Calculations on fluorite-type SiO2 [Fm-3m] with DFT-LDA yield an energy relative to the C2221 structure of 950.7 meV/atom.